Relaxed structures from a DFT study of the aqueous oxidation of the Si-Si bond of SiH(OH)2-SiH3 (a cluster model of silicon) by H2O2 with HCl; 3 further explicit waters, its parts already together, multistep oxidation

They can include metastable forms and fragments. Learned potentials proposed many of the starting structures.

The reactants' complex (1 Cl, 15 H, 7 O and 2 Si atoms, singlet), relaxed in B3LYP-D4 in a continuum of water:
25
pbc="F F F"
O 1.198 -0.433 -2.036
Si 0.914 -1.751 -1.034
O 0.997 -1.242 0.539
Si -1.221 -2.557 -1.586
O 2.525 0.878 1.343
O 1.638 2.002 1.205
Cl -1.696 -0.764 1.856
O -2.028 1.349 -0.402
O 0.368 1.861 -1.035
O -0.067 1.578 3.154
H 2.079 -0.329 -2.433
H 2.027 -2.702 -1.25
H 0.136 -1.087 1.018
H -2.187 -1.433 -1.675
H -1.697 -3.55 -0.591
H -1.138 -3.216 -2.918
H 1.983 0.11 1.018
H 0.986 1.891 1.971
H -0.629 1.67 -0.791
H -1.986 0.661 0.31
H 0.708 1.03 -1.49
H -2.479 0.915 -1.144
H 0.88 1.935 -0.151
H -0.663 2.327 3.315
H -0.646 0.858 2.807

The products' complex (1 Cl, 15 H, 7 O and 2 Si atoms, singlet), relaxed in B3LYP-D4 in a continuum of water:
25
pbc="F F F"
O -0.587 1.017 -0.98
Si 0.857 1.087 -1.78
O 2.06 1.531 -0.772
Si 1.284 -2.013 -2.443
O 1.079 -0.382 -2.436
O 0.627 -1.827 1.503
Cl 1.834 0.939 2.25
O -0.889 2.198 1.399
O -1.476 -1.116 0.26
O -2.704 0.239 2.044
H -1.16 -0.361 -0.331
H 0.823 2.065 -2.876
H 2.03 1.295 0.191
H -0.041 -2.677 -2.412
H 2.005 -2.387 -3.681
H 2.073 -2.432 -1.258
H -3.618 0.477 1.819
H 1.065 -0.974 1.754
H -0.029 1.902 1.789
H -0.726 1.602 -0.185
H -0.938 3.154 1.553
H -0.623 -1.456 0.743
H -2.047 -0.648 0.982
H -2.173 1.063 1.917
H 1.274 -2.294 0.95

An intermediate (1 Cl, 15 H, 7 O and 2 Si atoms, singlet), relaxed in B3LYP-D4 in a continuum of water:
25
pbc="F F F"
O 0.813 0.576 -0.873
Si 0.722 -1.422 -0.557
O -0.036 -1.042 0.917
Si -0.556 -1.505 -2.536
O 1.388 -3.666 0.719
O 0.61 -3.172 -0.418
Cl 2.793 2.076 0.919
O -1.475 2.01 -0.728
O -1.423 2.581 1.95
O 0.471 0.969 2.427
H -0.023 1.115 -0.819
H 2.195 -1.318 -0.52
H -0.341 -1.815 1.419
H -1.606 -0.45 -2.522
H 0.329 -1.244 -3.705
H -1.223 -2.815 -2.752
H 2.129 -4.116 0.275
H -2.254 2.341 2.389
H 1.503 1.07 -0.347
H -2.206 1.455 -1.047
H -1.471 2.784 -1.315
H -1.571 2.425 0.985
H 1.292 1.385 1.997
H 0.255 0.143 1.858
H -0.316 1.636 2.283
